compound	system	method	remark	log10 of the uptake rate ratio of Si3N4 to SiO2 at 150 °C	log10 of the uptake rate ratio of Si3N4 to SiO2 at 250 °C
amorphous Si3N4 with 4.3 NH2 and 4.3 NH per nm² versus amorphous SiO2 with 4.1 OH per nm²	initial uptake of HfCl4 after the inhibitor (dimethylamino)trimethylsilane (100 Pa; a full layer wherever it stays), precursor at 10 Pa	transition-state theory on optB88-vdW//r2SCAN+rVV10 (no better than guessing on published processes)	r2SCAN+rVV10 missed its lab check on sticking probabilities; first steps on ideal surfaces, not a film's selectivity; one patch of a glass that a learned potential made; the slab has a lower form; this approach missed its lab check on selectivity; uptake on Si3N4 may be too high; uptake on SiO2 may be too high	12.7	11.2